1. amorphous SiO2 with 4.1 Si-CH3 per nm², reaction HfCl4 → HfCl3* + Cl* (opening one of the surface's Si-O bonds), 1.45 nm² cell, gas at 10 Pa: transition-state theory on rev-vdW-DF2//r2SCAN+rVV10 (remark: this method missed its lab check on sticking probabilities; an unconfirmed saddle; may include the release of crowding strain; one patch of a glass that a learned potential made; the slab may have a lower form; with estimated vibrations) log10 of the net turnover frequency in s⁻¹ at 150 °C, neglecting competing reactions -13.3, log10 of the net turnover frequency in s⁻¹ at 250 °C, neglecting competing reactions -10.7, log10 of the net turnover frequency in s⁻¹ at 350 °C, neglecting competing reactions -8.9, log10 of the net turnover frequency in s⁻¹ at 450 °C, neglecting competing reactions -7.6